DFT results

## Ca3Sb2 [P-3m1], at 300 K
r2SCAN+rVV10 results
median mean free path of heat-carrying phonons: 20 nm
median v$_g$ (heat carriers): 2.7 km s⁻¹
median heat-carrier lifetime: 7.6 ps

## CuInO(PO4) [Pnma], at 300 K
r2SCAN results
median mean free path of heat-carrying phonons: 46 nm
median v$_g$ (heat carriers): 2.8 km s⁻¹
median heat-carrier lifetime: 12 ps

## kappa-Ga$_2$O$_3$ [Pna2$_1$], T = 600 K
r2SCAN results
median mean free path of heat-carrying phonons: 8.9 nm
median v$_g$ (heat carriers): 3.1 km s⁻¹
median heat-carrier lifetime: 2.5 ps

## ordered SnSe$_{0.5}$S$_{1.5}$ [Cm], T = 300 K
r2SCAN+rVV10 results
median mean free path of heat-carrying phonons: 56 nm
median v$_g$ (heat carriers): 2.8 km s⁻¹
median heat-carrier lifetime: 20 ps

## NbP [I41md], at 600 K
r2SCAN results
median mean free path of heat-carrying phonons: 64 nm
median v$_g$ (heat carriers): 3.9 km s⁻¹
median heat-carrier lifetime: 14 ps

## olivine Mg$_2$SiO$_4$, T = 300 K
r2SCAN results
median mean free path of heat-carrying phonons: 30 nm
median v$_g$ (heat carriers): 4.9 km s⁻¹
median heat-carrier lifetime: 5.2 ps

## SrLa2Se4 [I-42d], at 300 K
r2SCAN+rVV10 results
median mean free path of heat-carrying phonons: 13 nm
median v$_g$ (heat carriers): 2.1 km s⁻¹
median heat-carrier lifetime: 6.2 ps

## FeS2O6 [P-1], at 300 K
r2SCAN+U results
median mean free path of heat-carrying phonons: 21 nm
median v$_g$ (heat carriers): 2.5 km s⁻¹
median heat-carrier lifetime: 6.7 ps